Computed values

We ran RPBE on rescaled rev-vdW-DF2 geometries on near-surface diffusion of P away from the bulk in Co/Si-terminated CoSi2(110) (1.2 P atoms/nm², from its most stable site 2.15 to 4.3 Å deep to that up to 2.15 Å deep) (remark: not checked against measurements; the saddle leads to a state with a displaced host atom; not the effective barrier, as the route passes a lower minimum that would trap the atom) and found that its energy of the saddle point relative to the starting site, without zero-point energy is 0.18 eV. We ran RPBE//rev-vdW-DF2 on further H atom added to Ru(10-15) with an existing H coverage of 11.8 atoms nm⁻² (1.69 nm² cell) (remark: the same calculation in rev-vdW-DF2 missed its lab check on clean surfaces; the clean surface's cell may differ in width) and found that its E_ads − E_ads(clean surface), positive if weaker is 0.38 eV. We ran DD-PBE0 on HSE06 geometries on substitutional vanadium on the Ti site in rutile titanium dioxide (P42/mnm) (charge 0, spin 1/2, about C2v symmetry, nucleus: Ti with 6 O at 1.94 to 1.98 Å, 3.58 Å from the atom with the most spin, mean of 4 alike) (remark: its structure isn't quite that of the measured centre) and found that its spin density integrated over the atom's Voronoi cell is 0.008 electrons. We ran r2SCAN+rVV10//rev-vdW-DF2 on cyclo-CCH2CH2CHCHCH2CH2CH adsorbed on Rh(100) (remark: the same calculation in rev-vdW-DF2 missed its lab check) and found that its E_f (vs. CH4(g), H2(g)) is 6.51 eV. We ran RPBE//r2SCAN+rVV10 on the ligand transfer F* + Al(C2H5)3 → C2H5* + AlF(C2H5)2, which hands C2H5 to a top Zr atom (originally bonded to 6 F) on β-ZrF4(100) (1.54 nm² cell) (remark: r2SCAN+rVV10 missed its lab check on barriers; a higher saddle may lie on the way; a lower path may exist) and found that its forward activation barrier starting from the adsorbed reactant is 0.25 eV, its energy of the transition state relative to the isolated reactants is 1.05 eV and its barrier for the reverse step, starting from the adsorbed products is 0.66 eV. When an In atom (bonded to 6 O at 2.11 to 2.35 Å) in In-Ga-Zn oxide (amorphous, 3:1:1 metal atomic ratio) (defect-free, quenched sample 7) is calculated with r2SCAN (remark: such values missed their lab check, which had only other elements; a learned potential made the glass), the ¹¹⁵In quadrupole coupling C_Q (eQV_zz/h) is -135 MHz and the quadrupole asymmetry parameter η is 0.80. When the reaction [Cu(CH2N5)2(H2O)3](aq) ⇌ [Cu(CH2N5)2(OH)(H2O)2]⁻(aq) + H⁺(aq) (ligand, in any protonation state: 5-aminotetrazolate) is calculated with ωB97M-V/SMD//B3LYP-D4 with no outer waters and a literature proton hydration energy (remark: this method missed its lab check; the method's mean absolute error on like measurements is 4.1 log units), the negative base-10 logarithm of the acid dissociation constant at 25 °C is 7.3 and the ΔG° of reaction at 25 °C is 41.5 kJ mol⁻¹. We ran r2SCAN+rVV10 on the reaction Sn-O-H* + SiMe3(NMe2) → Sn-O-SiMe3* + HNMe2 (next cycle's ligand exchange; following O-H* + SnCl4 → O-SnCl3* + HCl and then O-SnCl3* + H2O → O-SnCl2(OH)* + HCl and then O-SnCl2(OH)* + H2O → O-SnCl(OH)2* + HCl and then O-SnCl(OH)2* + H2O → O-Sn(OH)3* + HCl; the grafted Sn is bonded to one O and one OH of the surface) on (101) face of α-cristobalite (SiO2) bearing 4.9 single silanols (≡Si–OH) per square nanometre (1.63 nm² cell) (remark: the reference surface relaxed to a lower form; the saddle covers only a later part of the step; the starting fragment isn't quite the equation's; so low a frequency is only rough) and found that its lower limit on νi of the TS imaginary mode is 89 cm^-1. We ran DD-PBE0 on HSE06 geometries on an Y–Ta defect pair (Y(Hf)–Ta(Hf)) in ordered Hf0.5Zr0.5O2 (Pc) (polar orthorhombic phase, Hf and Zr in alternate (001) planes, charge +1, spin 1/2, about C1 symmetry, nucleus: Zr with 7 O at 2.04 to 2.26 Å, 3.13 Å from the atom with the most spin) (remark: a lower, rearranged state exists) and found that its quadrupolar coupling constant of ⁹¹Zr is 21.6 MHz and its spin density integrated over the atom's Voronoi cell is -0.007 electrons. We ran HSE06 on substitutional C on the Zn site in ordered Mg0.5Zn0.5Se (P-4m2) (an ordered alloy) and found that its PL FWHM (300 K, hole capture, initial charge 0) is 0.49 eV. When the reaction I* + H* → HI(g) (recombinative desorption) at neighbouring atoms of two dimers in one row (Si-I and Ge-H) on otherwise H-covered Si(001)-2×1 (2.36 nm² cell) is calculated with r2SCAN+rVV10 (remark: not checked against measurements), the reaction energy to the separated products is 2.97 eV. When Ca on Ga's site next to Zn on Ga's site in wurtzite GaN (P63mc) (in its lowest form at each charge) is calculated with HSE06 (remark: the pair may not be bound; its two charges lie on unlike sites or axes; not checked against measurements), the ε(-1/-2) − E_VBM at ΔV/V = -1.5% (hydrostatic) is 1.398 eV, the ε(-1/-2) − E_VBM at ΔV/V = +1.5% (hydrostatic) is 1.357 eV, the ε(-1/-2) − E_VBM at -2% biaxial (001) strain is 1.334 eV, the ε(-1/-2) − E_VBM at +2% biaxial (001) strain is 1.280 eV, the CTL (-1/-2) from the valence band edge at -1% strain, [100] uniaxial loading, most favourable orientation is 1.330 eV and the CTL (-1/-2) from the valence band edge at +1% strain, [100] uniaxial loading, most favourable orientation is 1.348 eV. When an N atom (in C11H24HfN3, which has no bond to the surface; bonded to 2 C and Hf; one of 2 alike) of reacted HfCp(NMe2)3 (turned into C11H24HfN3 (with H from the slab, with no bond to the surface)) on TiN(111) with a mixed O/OH termination (O:OH = 2:1) filling all sites of the next N layer (coverage 0.62 per nm²) is calculated with RPBE ΔSCF on r2SCAN+rVV10 geometries (remark: its lab check passed, but had no case like this; an idealized termination; other products may be lower; the hole is probably overscreened in this small cell; a charge-transfer final state, so the main line may lie higher), the EB(N 1s) (EF = 0, calibrated to one experimental line) is 399.69 eV and the ΔBE(N 1s) vs. the substrate peak is 2.47 eV. We ran LAK on r2SCAN geometries on an O atom (bonded to 2 In and 2 Zn; 3.48 Å from the defect) at an O vacancy (charge +2; the missing O was bonded to 1 In and 2 Zn; nearest metals Zn at 2.2 Å, In at 2.2 Å, Zn at 2.2 Å, Zn at 2.5 Å and Zn at 2.8 Å) in amorphous ternary oxide containing indium and zinc in a mole ratio of 1 to 3 (remark: such values missed their lab check; a learned potential made the glass) and found that its ¹⁷O QCC (C_Q) is 1.62 MHz. We ran r2SCAN ΔSCF on r2SCAN+rVV10 geometries on a surface Ir atom (bonded to 9 Ir, and to O of the adsorbate; 0.1 Å above the adsorbate-free surface's top heavy atom; one of 3 alike) beside intact adsorbed Ti(OMe)4 on bare Ir(111) (coverage 0.98 per nm²) (remark: its lab check passed, but had no case like this) and found that its EB(Ir 4f7/2) (EF = 0, calibrated to one experimental line) is 60.70 eV, its ΔBE(Ir 4f7/2) vs. the substrate peak is -0.11 eV, its Ir 4f7/2 XPS shift due to initial-state effects, measured from the substrate's own peak is -0.14 eV and its relaxation contribution to the Ir 4f7/2 chemical shift with respect to the substrate peak is 0.03 eV. We ran r2SCAN on Co on B's site in BN (F-43m) (net spin 1 μB at charge +1 and 2 μB at charge 0) (remark: such values missed their lab check) and found that its structural relaxation energy of the q = +1 state from the atomic positions of the q = 0 state is 0.44 eV, its Huang–Rhys factor in charge state +1, starting from the geometry of charge state 0 is 5.7, its effective phonon energy ħΩ in charge state +1, along the +1/0 configuration coordinate is 60 meV, its structural relaxation energy of the q = 0 state from the atomic positions of the q = +1 state is 0.45 eV, its Huang–Rhys factor in charge state 0, starting from the geometry of charge state +1 is 5.6 and its effective phonon energy ħΩ in charge state 0, along the +1/0 configuration coordinate is 65 meV.